According to HSE06 with spin–orbit coupling, BaHfOS2 (#123) has a Seebeck tensor component Saa at 900 K without doping of -683 uV/K and an undoped thermopower at 900 K with ∇T along c of 186 uV/K.
According to r²SCAN with HSE06 band edges, Cl on O's site in Zn2SnO4 (Cmmm) (site 4g at 0.25 0 0, in the growth that favours it most) (remark: further charges may be stable) has a formation energy in the +1 charge state with the Fermi level at the valence band maximum of -0.98 eV.
At the r²SCAN with spin–orbit coupling level, CoNi2 (#12) shows an orbital moment μL of Co for spins parallel to [1 0 −0.20] of 0.085 μ_B and an orbital moment μL of Co for spins parallel to [0.48 0 1] of 0.084 μ_B.
At the r²SCAN+rVV10 shifted to the HSE06 gap level, CsAgNpSe3 (#63) shows an absorption coefficient at 589 nm from direct transitions of 10 per μm.